Simulation summary

* short-circuited ZrB2/wz-GaN/ZrB2 heterostructure (Zr-terminated electrodes, all layers (0001)-oriented), 8 cation planes thick, AlB2-type ZrB2 strained to fit the film, abrupt single-domain model, at the interface that the polarization points away from: r2SCAN+rVV10 (remark: not checked against measurements) areal density of contacts from the film's N to the electrode's Zr 34.2 per nm², shortest length of contacts from the film's N to the electrode's Zr 2.53 Å, mean length of contacts from the film's N to the electrode's Zr 2.53 Å, areal density of contacts from the film's Ga to the electrode's Zr 34.2 per nm², shortest length of contacts from the film's Ga to the electrode's Zr 3.10 Å, mean length of contacts from the film's Ga to the electrode's Zr 3.10 Å